Simulation summary

r2SCAN ΔSCF gives Si_B in cubic boron nitride (F-43m) (charge -1, atom: B with 3 N at 1.52 to 1.57 Å, 1 B at 1.80 Å and 1 Si at 2.07 Å, 2.1 Å from the defect) (remark: such values missed their lab check, which had only other elements) a B 1s binding energy shift with respect to the pristine bulk of -1.65 eV, an initial-state contribution to the B 1s core-level shift relative to the perfect crystal of -1.12 eV and a screening contribution to the B 1s binding-energy shift with respect to the pristine crystal of -0.53 eV.
harmonic transition-state theory on rev-vdW-DF2 gives SiH₂N(CH₃)₂* → N(CH₃)₂* + SiH₂* on Mo(111) (remark: this method missed its lab check on barriers) a base-10 logarithm of the forward reaction rate constant in s⁻¹ at 200 °C of 7.6, a base-10 logarithm of the forward reaction rate constant in s⁻¹ at 300 °C of 8.7, a base-10 logarithm of the forward reaction rate constant in s⁻¹ at 400 °C of 9.5 and a common logarithm of the rate constant of the back reaction in s⁻¹ per site, at 300 °C and unit coverages of 6.8.
binary-encounter-Bethe (BEB) theory on Hartree-Fock orbitals with an ωB97M-V threshold gives gaseous Mo(allyl)2 (name: bis(allyl)molybdenum) (remark: not checked against measurements; Hartree-Fock's electronic state may differ from DFT's; a ground state's spin is unsure) a Maxwellian electron-impact ionization rate coefficient at Te = 2 eV of 1.3e-15 m³/s, a Maxwellian electron-impact ionization rate coefficient at Te = 3 eV of 7.5e-15 m³/s, a Maxwellian electron-impact ionization rate coefficient at Te = 5 eV of 3.8e-14 m³/s and a Maxwellian electron-impact ionization rate coefficient at Te = 10 eV of 1.6e-13 m³/s.
ωB97X-D3(BJ) gives the gas-phase addition reaction of WO₂Cl₂ with CH₃OH giving WO(CH₃O)(OH)Cl₂ an entropy change of the reaction at 298 K and 1 bar of -161.4 J/(mol K) and a change in zero-point energy on reaction of 3.7 kJ/mol.
r2SCAN+rVV10 gives an I atom (in HfI3; bonded to Hf; one of 3 alike) of reacted HfI4 (split into HfI3 (on O) and I (on Si)) on non-crystalline SiO₂ carrying 4.1 Si-CH₃ terminations per nm² of surface (coverage 0.69 × 10¹⁴ cm⁻²) (remark: one small patch, and a learned potential made the glass; other products may be lower) a d(I–Hf) of 2.67 Å and a z − z(top heavy atom of the adsorbate-free surface) of 1.8 Å.
HSE06-D3(BJ)//r2SCAN+rVV10 with a ωB97M-V cluster correction predicts that the reaction Si2H5* + H* → SiH2* + SiH4(g) (elimination from an adsorbed fragment; the group's SiH3 leaves with the other site's H, and its Si atom bonds to that site) at the two atoms of one dimer (Si-Si2H5 and Si-H) on Si(001)-(2×1) with all other surface sites capped by H (2.36 nm² surface cell) (remark: not checked against measurements) has an energy change of reaction, final state = separated products of 1.45 eV, a reaction energy, final state = products on the surface before desorption of 1.13 eV and an energy of desorption of the gaseous product of 0.31 eV.
HSE06 on r2SCAN+rVV10 geometries gives Ga-substituted Al₀.₇₅Sc₀.₂₅N in the layered hexagonal phase, kept flat, with Ga at 33.3% cation-site occupancy (0 GPa, Al₂₀Ga₁₆Sc₁₂N₄₈ quasirandom supercell, single configuration) (remark: not checked against measurements) a ΔEv relative to wurtzite (anion alignment) of 1.10 eV and a CBO with respect to the wurtzite phase (anion-aligned, positive if higher than in wurtzite) of -0.07 eV.
rev-vdW-DF2//r2SCAN+rVV10 predicts that MoCl5 adsorbed on a full inhibitor layer of CF3COOH (bound by CF3COOH → C2O2F3* + ½ H2; 5.6 per nm²) on clean TiN(100) (1.78 nm² supercell) (remark: not checked against measurements) has an energy of molecular adsorption, with negative values meaning bound of -0.29 eV.
PBEsol on r2SCAN geometries predicts that P_S at the (0001) I2 stacking fault in hexagonal cadmium sulfide (P6₃mc) (charge state -1) (remark: not checked against measurements) has a dopant segregation energy at the site closest to the fault plane, taken from the side of the polar fault with the lower dopant energy, negative values meaning segregation is favored of 0.022 eV and a minimum segregation energy over sites near the planar fault, for the side of the polar fault on which the defect has the lower energy, negative if bound to the fault of -0.002 eV.
r2SCAN+rVV10//rev-vdW-DF2 gives SiClOCH₃* dissociation to CH₃O* + SiCl* on NbSi₂(10-12)-Si (remark: the same calculation in rev-vdW-DF2 missed its lab check; the barrier may be too low, as DFT didn't follow the whole path) a forward barrier Ea,fwd, referenced to the adsorbed reactant of 0.17 eV.
harmonic transition-state theory on RPBE//rev-vdW-DF2 predicts that the reaction MoOBr4* → MoBr4* + O* on Si-terminated tetragonal MoSi2(112) (remark: a lower path, on which other bonds change too, may exist; only an estimate, as no saddle converged) has a common logarithm of the rate constant of the back reaction in s⁻¹ per site, at 300 °C and unit coverages of 6.0 and a log10 of the reaction probability per gas-surface collision at 300 °C of 0.0.
LAK on r2SCAN geometries gives an O atom (neighbours Ga at 1.87 Å (which has 4 O), Zn at 1.95 Å (4 O), Zn at 2.06 Å (4 O), Zn at 2.31 Å (4 O); 2.41 Å from the defect) at interstitial H (charge 0; as H on metal; nearest metals Zn at 1.7 Å, In at 2.2 Å, Zn at 2.4 Å, Zn at 2.6 Å and Zn at 3.2 Å) in In-Ga-Zn oxide (amorphous, 1:1:2 metal atomic ratio) (remark: a learned potential made the glass; the structure isn't a minimum in HSE06; this form is never the stable one in HSE06) a s-channel spin population in the atom's projector augmented-wave sphere of 0.006 electrons and a p-orbital spin population in the atom's PAW sphere of 0.114 electrons.
HSE06 gives a Hᵢ-Hᵢ pair in monoclinic hafnium oxide (P2₁/c) (charge -1, spin 1/2, about Ci symmetry, nucleus: O with 4 Hf at 2.10 to 2.26 Å and 1 H at 2.37 Å, 2.37 Å from the atom with the most spin, mean of 2 alike) (remark: this charge is never the stable one) an oxygen-17 hyperfine interaction tensor eigenvalue closest to zero of -8.83 MHz, a principal component of A(¹⁷O) with the second-largest magnitude of -9.03 MHz, an oxygen-17 hyperfine interaction tensor eigenvalue farthest from zero of -19.5 MHz and a core-polarization contribution to the ¹⁷O isotropic hyperfine coupling constant of 2.29 MHz.
PBE0-D3(BJ)/SMD//B3LYP-D4 with no outer waters gives the displacement of H₂O from neutral [MnF₂(H₂O)₄] by F⁻ in water to give the [MnF₃(H₂O)₃]⁻ anion (remark: the same calculation in ωB97M-V/SMD missed its lab check; the method's mean absolute error on like measurements is 8.8 log units) a log K for binding at 25 °C of 8.7.
r2SCAN on r2SCAN+rVV10 geometries gives a surface O atom (bonded to H and 3 Mg, and to Mo of the adsorbate; 0.1 Å above the adsorbate-free surface's top heavy atom; one of 2 alike) beside the adsorbed product of the step O-H* + MoO2Cl2 → O-MoO2Cl* + HCl on MgO(111) (hydroxylated, bridging OH: 13.1 nm⁻²) (coverage 1.09 × 10¹⁴ cm⁻²) (remark: the product may have lower forms) a Q_Bader of O (ground state) of -1.44 e and a final-state Bader charge of O, including the core-hole charge of -0.95 e.
LAK on r2SCAN geometries gives Zr-doped ZnO (P63mc, 6.25% of Zn sites substituted, 2.6×10²¹ cm⁻³) (without spin-orbit coupling, periodic arrangement of neutral dopant atoms, undoped bulk r2SCAN cell dimensions) (remark: not checked against measurements) a band velocity at EF normalised to the undoped value after correction for band folding by the dopant array of 0.94, a Bloch spectral weight of the unfolded band at the Fermi level EF of 85 %, a projection of the band onto Zr atoms at the Fermi surface of 6.2 % and a fraction of the band on the replaced host atom prior to doping, at the Fermi surface of 2.6 %.
LAK predicts that Fe2P-type Pt₂Ge (P-62m) (r2SCAN lattice parameters and atomic positions) has a (ρ₀λ)_a, constant mean free path of 26.6 ×10⁻¹⁶ Ω m², a ρλ along the c axis at constant λ of 14.7 ×10⁻¹⁶ Ω m² and a product of bulk resistivity and electron mean free path ρ0λ (constant λ, conductivity averaged over directions) of 21.0 ×10⁻¹⁶ Ω m².
optB88-vdW//rev-vdW-DF2 predicts that W(CH₃)₄* → W(CH₃)₃* + CH₃* on Si-terminated tetragonal WSi₂(112) (remark: the same calculation in rev-vdW-DF2 missed its lab check; no saddle, as the path falls straight to the products) has an Ea along the proposed path (from the adsorbed reactant) of 0.00 eV.
harmonic transition-state theory on optB88-vdW//rev-vdW-DF2 gives the reaction Co(CO)4* → Co(CO)3* + CO* on Si-terminated CoSi2(111) precovered with 3.6 CO per nm² (surface cell area 1.12 nm²) (remark: the same calculation in rev-vdW-DF2 missed its lab check on clean surfaces' barriers; the barrier may be far too high, as the top wasn't joined to the reactant; no saddle, as the path falls straight to the products; may be too fast, as any rise to the separated fragments isn't counted) a base-10 logarithm of the forward reaction rate constant in s⁻¹ at 200 °C of 10.8, a base-10 logarithm of the forward reaction rate constant in s⁻¹ at 300 °C of 11.2, a base-10 logarithm of the forward reaction rate constant in s⁻¹ at 400 °C of 11.4 and a common logarithm of the reaction probability per surface collision from the gas phase at 300 °C, layer blocking not included of 0.0.
r2SCAN+rVV10 predicts that a lone copper adatom on a pseudomorphic Ir monolayer film on Rh(111) (remark: this method missed its lab check on metal adatoms; the program warned about an electronic state; the slab's magnetism may be an artefact; the added element's arrangement is assumed) has an adsorption energy referenced to the isolated gas-phase atom (negative if bound) of -3.646 eV.
PBEsol on rescaled r2SCAN geometries gives Fᵢ in cubic nickel monoaluminide (Pm-3m) (energetically preferred site, F with 2 Al and 2 Ni neighbors, referenced to F₂ gas) (remark: not checked against measurements) an E_sol (no ZPE) of 0.24 eV and an impurity solution energy after r2SCAN zero-point correction of 0.27 eV.
rev-vdW-DF2 gives CHNH2 adsorbed on Si-terminated HfSi(210) (axes b < c < a) a Bader net charge Q_ads of -1.15 e, a ΔΦ upon adsorption (1 adsorbate per 1.07 nm²) of -0.67 eV and a maximum harmonic vibrational wavenumber of the adsorbate of 3416 cm^-1.
r2SCAN+rVV10//rev-vdW-DF2 gives the decomposition of *HCOOH to *HCO and *OH on CO-modified Ru(0001) (CO coverage 9.8 nm⁻²) (surface cell area 1.02 nm²) (remark: the same calculation in rev-vdW-DF2 missed its lab check on clean surfaces' barriers; the barrier may be too high, as the path starts above the reactants' lowest state; any barrier to entering the layer is left out) an apparent activation energy relative to the gas-phase reactant of -0.35 eV.
HSE06 (relaxed in HSE06) gives a-InGaZnO₄ with interstitial O (at a site where it rests at charge 0 as a peroxide ion, with O bonded to Ga at 2.00 Å, Zn at 2.28 Å, and O bonded to Ga at 1.93 Å, Zn at 2.14 Å, In at 2.43 Å, Fermi level at the conduction band minimum, against ½O2) (remark: a learned potential made the glass; not checked against measurements, and a related check on crystals missed; one site in one model; a lower form of another sort isn't counted) an E_form, charge state -1 of 0.60 eV.
scalar-relativistic r2SCAN gives a free pair of neutral boron and tungsten atoms (lowest unrestricted SCF solution located) (remark: spin-contaminated, so the true ground state's may differ) a number of excess majority-spin electrons at a distance of 1.3 Å of 1, a number of excess majority-spin electrons at a distance of 1.4 Å of 1 and a number of excess majority-spin electrons at a distance of 1.5 Å of 1.
PBEsol gives polar orthorhombic (Pca21) ZrO2 with Y on 6.25% of the cation sites and Nb on 6.25% of the cation sites ((001) film at 0% biaxial strain, one quasi-random Zr28Y2Nb2O64 cell, lowest unconstrained path found for polarization reversal in 32 formula units) (remark: not checked against measurements) an activation barrier for ferroelectric switching of 29.0 meV per formula unit.
PW6B95-D3(BJ)//ωB97X-D3(BJ) gives the TaBr₄ + CH₃Br abstraction channel of the gas-phase TaBr₅ + CH₃ reaction (remark: the same calculation in ωB97M-V missed its lab check on transition metals' reaction enthalpies; strong spin-orbit coupling is left out) a ΔHr(T = 298 K) of -20.7 kJ/mol.
r2SCAN+rVV10//rev-vdW-DF2 gives the reaction SiH3Cl* → SiH3* + Cl* on Si-terminated NiSi2(111) precovered with 3.3 (EtCp) per nm² (surface cell area 1.54 nm²) (remark: the same calculation in rev-vdW-DF2 missed its lab check on clean surfaces' barriers; the layer rearranges into a lower form than its reference; the layer has a lower arrangement that the search missed; the barrier may be too high, as the path starts above the reactants' lowest state; the surface itself rearranges; the search may have missed a lower arrangement of the layer) an activation barrier for the back reaction starting from separately adsorbed products of 1.82 eV.
HISS + transition-state theory with r2SCAN prefactors predicts that V_O in a-In-Ga-O (In:Ga = 1:1) (180-atom supercell, sample 8) (remark: a learned potential made the glass; not checked against measurements) has a log10(D [cm²/s]) (q = +2, T = 100 °C) of -26.1, a log10(D [cm²/s]) (q = +2, T = 200 °C) of -21.0, a log10(D [cm²/s]) (q = +2, T = 300 °C) of -17.7 and a log10(D [cm²/s]) (q = +2, T = 400 °C) of -15.3.
scalar-relativistic r2SCAN gives a free pair of neutral helium and iridium atoms (lowest unrestricted SCF solution located) a number of excess majority-spin electrons at a distance of 2.6 Å of 3 and a number of excess majority-spin electrons at a distance of 2.8 Å of 3.
ωB97M(2)//PBE0-D3(BJ) predicts that the gas-phase reaction SiH4 + HF → SiH3F + H2 (remark: not checked against measurements; the barrier from the reactants' complex may be much higher) has an enthalpy of activation at 298 K (one step, relative to separated reactants) of 135.6 kJ/mol.
r2SCAN predicts that a Zn atom (neighbours O at 1.90, 1.94 and 1.96 Å; nearest metal Ga at 2.97 Å; 3.85 Å from the defect) at an O vacancy (charge +1; the missing O was bonded to 1 Ga and 3 Zn; nearest metals Ga at 2.0 Å, Zn at 2.1 Å, Zn at 2.3 Å, Zn at 2.4 Å and Zn at 3.5 Å) in amorphous Ga-Zn mixed oxide with a molar Ga-to-Zn ratio of 1:2 (remark: a learned potential made the glass; this form is never the stable one in HSE06) has a s-channel spin population in the atom's projector augmented-wave sphere of 0.004 electrons, a p-orbital spin population in the atom's PAW sphere of 0.002 electrons and a local d spin magnetization in the PAW sphere of 0.000 electrons.